DFT results

Calculations on the aqueous oxidation of the Si-Si bond of Si(OSiH3)(SiH3)2-SiH3 (a cluster model of silicon under its native oxide) by H2O2 (3 further explicit waters, etchant at 1 mol/L, multistep oxidation) with r²SCAN-D4/SMD//B3LYP-D4 (remark: this method missed its lab check; the change with temperature is unreliable) yield a per-bond log10 TST rate (rate in s⁻¹) for 1 M etchant at T = 80 °C of 0.5. With RPBE//r²SCAN+rVV10, we obtain for the reaction Ba* + 2 F* → Ba vacancy + BaF2(g) at a top Ba atom (originally bonded to 7 F) on BaF$_{2}$(111) (cell area 1.48 nm²) (remark: not checked against measurements) an energy required for desorption of the etch product of 4.29 eV. Calculations on gaseous NiCl(OH) (name: chloro(hydroxo)nickel) with ωB97X-D3(BJ) yield an ω$_{harm}$ (mode 1 of 6, numbered by increasing wavenumber) of 114 1/cm, an ω$_{harm}$ (mode 2 of 6, numbered by increasing wavenumber) of 161 1/cm, an ω$_{harm}$ (mode 3 of 6, numbered by increasing wavenumber) of 396 1/cm, an ω$_{harm}$ (mode 4 of 6, numbered by increasing wavenumber) of 490 1/cm, an ω$_{harm}$ (mode 5 of 6, numbered by increasing wavenumber) of 764 1/cm and an ω$_{harm}$ (mode 6 of 6, numbered by increasing wavenumber) of 3944 1/cm. With ωB97M-V//ωB97X-D3(BJ), we obtain for the gas-phase dissociation CF4⁺ (in loosely held pieces) → CF3 + F⁺ (remark: not checked against measurements) an energy change on dissociation at 0 K of 8.69 eV. Calculations on wurtzite ZnO with Mg on 33.3% of the cation sites ((0001) film at +1% biaxial strain, one quasi-random Zn32Mg16O48 cell, lowest unconstrained path found for polarization reversal in 48 formula units) with GGA-PBEsol (remark: not checked against measurements) yield a ΔE$_{sw}$ (switching barrier) of 50.5 meV per formula unit. With PBE0-D3(BJ)//ωB97X-D3(BJ), we obtain for the gas-phase dissociative ionization e⁻ + BMe2(OH2) → BMe2⁺ + H2O + 2 e⁻ (remark: not checked against measurements) a thermochemical onset at 0 K of 6.30 eV. With CCSD(T)//ωB97X-D3(BJ), we obtain for the gas-phase dissociative electron attachment e⁻ + SO2Br2 → SO2Br⁻ + Br (remark: not checked against measurements) a thermochemical onset at 0 K of -2.37 eV. Calculations on an N atom (in H4HfN2; bonded to 2 H and Hf; accepting an H bond from N; one of 2 alike) of the adsorbed product of the step N-H* + N-Hf(NH2)3* → (N)2Hf(NH2)2* + NH3 (earlier: HfCl4 binds at N-H and loses Cl as HCl, then NH3 replaces the grafted group's Cl with NH2, releasing HCl (three times)) on AlN(10$\bar{1}$0) with one NH$_{2}$ on each surface Al atom and one H on each surface N atom (surface concentration Γ = 1.08 nm⁻²) with PBEsol ΔSCF on r²SCAN+rVV10 geometries (remark: its lab check passed, but had no case like this; the product may have lower forms) yield a N 1s binding energy (referenced to the vacuum level of the adsorbate-free surface, calibrated to one measured line) of 402.22 eV and a N 1s chemical shift referenced to the substrate's own N 1s line of 1.27 eV. With B2GP-PLYP-D3(BJ)//ωB97X-D3(BJ), we obtain for gaseous SbMe2(iPr) (name: isopropyldimethylantimony) (remark: not checked against measurements) an IP_vert of 8.12 eV and an adiabatic ionisation energy of 7.63 eV. With optB88-vdW//rev-vdW-DF2, we obtain for CH$_{3}$C(CH)C(CH$_{2}$)CH$_{2}$ adspecies on the Al termination of RuAl(100) (remark: the same calculation in rev-vdW-DF2 missed its lab check) a formation energy relative to CH$_{4}$(g) and H$_{2}$(g) of 4.87 eV. Calculations on tetragonal (P42/nmc) ZrO2 with Gd on 6.25% of the cation sites and compensating vacancies on 1.56% of the O sites (clamped to the polar phase's (111) plane at +1% biaxial strain, in its own lowest orientation, one quasi-random Zr30Gd2O63 cell) with r²SCAN+rVV10 (remark: this method missed its lab check) yield a relative energy with respect to the ferroelectric Pca2_1 film of -2.6 meV per formula unit. Calculations on tetraisopropoxohafnium adsorbed on a full inhibitor layer of butanethiol (bound by BuSH → C4H9* + S* + ½ H2; 2.7 per nm²), less one molecule per cell, on bare W(110) surface (supercell area of 1.48 nm²) with optB88-vdW//r²SCAN+rVV10 (remark: not checked against measurements) yield an adsorption energy of the intact molecule, negative when bound of -2.21 eV. With HSE06 on r²SCAN+rVV10 geometries, we obtain for zinc blende AlN co-doped with 4.17% Mg and 2.08% V on the cation sites (stress-free, Al$_{45}$Mg$_{2}$VN$_{48}$ SQS supercell, one configuration) (remark: this method missed its lab check) a calculated energy gap (counting any defect levels) of 2.1 eV. Calculations on the gas-phase electron-impact dissociative ionization e + AlH$_{3}$(CO) → AlH$_{2}$(CO)⁺ + H + 2e with r²SCAN-D4//ωB97X-D3(BJ) (remark: not checked against measurements) yield a thermochemical onset at 0 K of 10.18 eV. Calculations on the gas-phase dissociation ZrOBr2⁺ → ZrBr2 + O⁺ with ωB97M-V//ωB97X-D3(BJ) (remark: not checked against measurements) yield an energy change on dissociation at 0 K of 11.26 eV. Calculations on the gas-phase ligand exchange Pt(acac)2 + Si2H6 → PtH(acac) + CH3C(O)CHC(CH3)OSiH2SiH3 (acac: acetylacetonate) with PBE0-D3(BJ)//ωB97X-D3(BJ) (remark: not checked against measurements) yield a H(TS) − ΣH(isolated starting reactants) at 298 K for step 2 of 2 on the singlet path of 38.7 kJ/mol.